Sc2RhAu (P4/mmm) was studied in DFT (r2SCAN), where its R(450 nm) equals 28 %, its R(550 nm) equals 37 %, its R(633 nm) equals 53 % and its R(650 nm) equals 55 %.
Within DFT (r2SCAN), V₅Cr₄Ru (P4/mmm) is found to have a 3d-projected electron count per V site in the occupied bands of 3.9, a centre of gravity of the occupied V 3d states with respect to the Fermi energy of -1.78 eV, a 3d-projected electron count per Cr site in the occupied bands of 5.2, a centre of gravity of the occupied Cr 3d states with respect to the Fermi energy of -1.66 eV, a 4d-projected electron count per Ru site in the occupied bands of 7.3 and a centre of gravity of the occupied Ru 4d states with respect to the Fermi energy of -3.29 eV.
CsRuHBr₆ (P1̄) was studied in r2SCAN+rVV10, where its distance between the nearest hydrogen and bromine atoms equals 1.70 Å, its distance between the nearest ruthenium and bromine atoms equals 2.47 Å and its distance between the nearest cesium and bromine atoms equals 3.58 Å.
La₃Au₂Zn₄ (C2/m) was studied in DFT (r2SCAN), where its 3d-projected electron count per Zn site in the occupied bands equals 9.9 and its centre of gravity of the occupied Zn 3d states with respect to the Fermi energy equals -7.41 eV.
Within DFT (r2SCAN), MnFeCoAl (F4̄3m) is found to have a Mn 3d projected DOS at the Fermi level (states/eV per Mn atom) of 0.51, a Fe 3d projected DOS at the Fermi level (states/eV per Fe atom) of 1.33, a Co 3d projected DOS at the Fermi level (states/eV per Co atom) of 0.21 and an Al 3p projected DOS at the Fermi level (states/eV per Al atom) of 0.17.
Within DFT (r2SCAN), Au5In (R32) is found to have an electronic DOS at the Fermi energy of 0.29 per eV per atom.
Mg₅Pt₆Zn (Cmmm) was studied in DFT (r2SCAN), where its electronic DOS at the Fermi energy equals 0.20 per eV per atom.
Within DFT (r2SCAN), La2RhIrAl4 (Amm2) is found to have an atomic volume of 21 Å³/atom.
Pd5SbTe (P4/mmm) was studied in DFT (r2SCAN), where its atomic volume equals 18 Å³/atom.
Within r2SCAN shifted to the HSE06 gap, YSbO₄ (P1̄) is found to have a long-wavelength limit of the optical refractive index n∞ of 1.94, an ε∞ of 3.75, a n(589 nm) of 1.97, an optical birefringence (λ → ∞) of 0.042, a birefringence at a wavelength of 589 nm of 0.043 and a constringence of 41.
Within DFT (r2SCAN), PdCu₂Au₉ (P4/mmm) is found to have an avg. Im ε_inter for λ from 800 to 2500 nm of 12.
Within hybrid DFT (HSE06), AgPdO(PO₄) (P1̄) is found to have a computed Eg of 0.6 eV.
BaLaAs2S6 (P21/c) was studied in hybrid DFT (HSE06), where its computed Eg equals 2.4 eV.
ScNiIrGa (I4̄m2) was studied in DFT (r2SCAN), where its computed SOC-corrected band gap equals 0.00 eV.
Within DFT (r2SCAN), Nb2W5Mo5 (C2/m) is found to have a mean atoms-in-molecules (AIM) basin volume for Nb of 13.7 Å³, a mean atoms-in-molecules (AIM) basin volume for W of 17.4 Å³ and a mean atoms-in-molecules (AIM) basin volume for Mo of 15.7 Å³.
ScMg₂Ga₃ (P4/mmm) was studied in DFT (r2SCAN), where its product of resistivity and electron mean free path along the least favourable axis equals 14.8 ×10⁻¹⁶ Ω m².
(ClO2)NbF6 (Pmmn) was studied in DFT (r2SCAN), where its Eg (r2SCAN, no SOC) equals 3.00 eV.
Nb₂Ga (I4/mcm) was studied in DFT (r2SCAN), where its lightness (L*) equals 79, its CIE 1976 a* coordinate equals -1, its CIELAB b* equals 1 and its CIELAB chroma equals 1.
HfCrGe (Pnma) was studied in DFT (r2SCAN), where its magnitude of the Cr quadrupole coupling constant equals 2.44 MHz, its max. NQR freq. (Cr) equals 1.23 MHz, its principal component of the electric field gradient at the germanium site equals -1.72 ×10²¹ V/m², its asymmetry parameter of the electric field gradient at Ge equals 0.89, its magnitude of the Ge quadrupole coupling constant equals 8.15 MHz and its max. NQR freq. (Ge) equals 1.27 MHz.
Within DFT (r2SCAN), Y₂MgCu₃Ge₄ (P4̄m2) is found to have an ε2^inter(3 eV) of 16 and an ε2^inter(5 eV) of 8.9.
ScZr₂NiAu₂Al₃ (Amm2) was studied in DFT (r2SCAN), where its plasma frequency equals 2.78 eV, its vF,rms equals 3.09 ×10⁵ m/s, its λ × ρ0 equals 21.5 ×10⁻¹⁶ Ω m², its min. plasma freq. equals 2.04 eV, its ωp,max equals 3.82 eV and its ρλ along the most favorable axis equals 11.9 ×10⁻¹⁶ Ω m².
ordered WTe₀.₅Se₁.₅ (P6̄m2) was studied in r2SCAN+rVV10, where its atomic volume equals 22 Å³/atom.
PdPtBi (C2/m) was studied in DFT (r2SCAN), where its computed Eg equals 0.0 eV.
Within r2SCAN+rVV10, (C₄N₄S₄Cl₂)(PF₆) (C2/c) is found to have an effective electron mass at 5° to the [101] direction of 3.0 m₀, an electron effective mass along b of 20 m₀ and a conduction-band effective mass along the [101̄] axis of 26 m₀.
The 119Sn Mössbauer spectrum of MnRuIrSn (F-43m) was studied in DFT (r2SCAN), where its δ(Sn) relative to CaSnO₃ or SnO₂ equals 1.12 mm/s, its quadrupolar splitting for Sn equals -0.08 mm/s, its principal component of the electric field gradient at the tin site equals 1.00 ×10²¹ V/m² and its asymmetry parameter of the electric field gradient at Sn equals 0.00.
PdAuIn₂ (P3̄m1) was studied in DFT (r2SCAN), where its Pd 4d projected DOS at the Fermi level (states/eV per Pd atom) equals 0.16, its Au 5d projected DOS at the Fermi level (states/eV per Au atom) equals 0.066, its In 5s projected DOS at the Fermi level (states/eV per In atom) equals 0.090 and its In 5p projected DOS at the Fermi level (states/eV per In atom) equals 0.51.
Within DFT (r2SCAN), ScRuCu₂ (P4/mmm) is found to have an abs. cross section per particle volume (small sphere in water, 400–700 nm) of 11 μm²/μm³ and an abs. cross section per particle volume (small sphere in water, 700–1350 nm) of 3.2 μm²/μm³.
ZnCoPuO₆ (P3̄1c) was studied in r2SCAN+U, where its atomic volume equals 11 Å³/atom.
Within r2SCAN+rVV10, C₁₆H₂₀Mo₆N₆O₂₂Zn (P1̄) is found to have a ΔE_hull of 155 meV per atom, a cohesive energy per atom of 5.11 eV atom⁻¹ and a volumetric mass density of 2.94 g/cm³.
Within r2SCAN+SOC, ScCl3 (R-3) is found to have a valence-band spin-splitting energy of 0.00 meV, a linear spin-splitting coefficient for holes of 0.00 eV Å, a magnitude of the conduction-band spin splitting of 0.00 meV and a CB spin-splitting coefficient α of 0.00 eV Å.
Within DFT (r2SCAN), LaCe₂Pd₄Si₄ (Immm) is found to have a mean Bader charge on lanthanum atoms of 1.57 e, a mean Bader charge on cerium atoms of 1.60 e, a mean Bader charge on palladium atoms of -0.98 e and a mean Bader charge on silicon atoms of -0.21 e.
Within hybrid DFT (HSE06), NiIn2Te4 (P1) is found to have a computed Eg of 0.9 eV.